Calculated properties

compound & space group & case & theory & result \\
\hline
ThNi$_2$RuBe$_2$ & No. 65 & partner: Mg(0001) & DFT (r2SCAN) & work of adhesion at the interface with Mg(0001) calculated with the r2SCAN functional 2.12 J m⁻²; wetting ratio with the magnesium (0001) surface calculated using the r²SCAN meta-GGA 1.73 \\
Sc$_3$MgO & No. 194 & - & DFT (r2SCAN) & work of adhesion at the interface with Mg(0001) calculated with the r2SCAN functional 1.89 J m⁻²; wetting ratio with the magnesium (0001) surface calculated using the r²SCAN meta-GGA 1.55 \\
KC9 & P-62m & partner: Mg(0001) & DFT (r2SCAN) & work of adhesion at the interface with Mg(0001) calculated with the r2SCAN functional 0.38 J m⁻²; wetting ratio with the magnesium (0001) surface calculated using the r²SCAN meta-GGA 0.31 \\
Sc2B2O & R-3m & partner: Mg(0001) & DFT (r2SCAN) & work of adhesion at the interface with Mg(0001) calculated with the r2SCAN functional 1.99 J m⁻²; wetting ratio with the magnesium (0001) surface calculated using the r²SCAN meta-GGA 1.63 \\
Ti2AlN & P4/nmm & - & DFT (r2SCAN) & work of adhesion at the interface with Mg(0001) calculated with the r2SCAN functional 1.45 J m⁻² \\
Hf$_3$ZnN & No. 221 & partner: Mg(0001) & DFT (r2SCAN) & work of adhesion at the interface with Mg(0001) calculated with the r2SCAN functional 2.09 J m⁻² \\
YNiAl & P-62m & partner: Mg(0001), face: (1 1 0) & DFT (r2SCAN) & work of adhesion at the interface with Mg(0001) calculated with the r2SCAN functional 1.70 J m⁻²; wetting ratio with the magnesium (0001) surface calculated using the r²SCAN meta-GGA 1.39 \\
Ba$_3$ThN$_2$Br & No. 160 & partner: Mg(0001) & DFT (r2SCAN) & work of adhesion at the interface with Mg(0001) calculated with the r2SCAN functional 1.31 J m⁻² \\
YSc$_2$B$_6$ & No. 191 & partner: Mg(0001) & DFT (r2SCAN) & work of adhesion at the interface with Mg(0001) calculated with the r2SCAN functional 1.24 J m⁻²; wetting ratio with the magnesium (0001) surface calculated using the r²SCAN meta-GGA 1.01; interface energy γ$_{int}$ with the (0001) face of magnesium from r²SCAN 2.06 J m⁻² \\
Ti3TaO & Pm-3m & partner: Mg(0001), face: (1 1 1) & DFT (r2SCAN) & work of adhesion at the interface with Mg(0001) calculated with the r2SCAN functional 2.49 J m⁻² \\
Y3Zr3NiSb2 & P-62m & partner: Mg(0001) & DFT (r2SCAN) & work of adhesion at the interface with Mg(0001) calculated with the r2SCAN functional 1.05 J m⁻²; wetting ratio with the magnesium (0001) surface calculated using the r²SCAN meta-GGA 0.86; interface energy γ$_{int}$ with the (0001) face of magnesium from r²SCAN 0.69 J m⁻² \\
trigonal V$_6$C$_5$ & - & - & DFT (r2SCAN) & work of adhesion at the interface with Mg(0001) calculated with the r2SCAN functional 1.77 J m⁻²; interface energy γ$_{int}$ with the (0001) face of magnesium from r²SCAN 0.87 J m⁻²; wetting ratio with the magnesium (0001) surface calculated using the r²SCAN meta-GGA 1.45 \\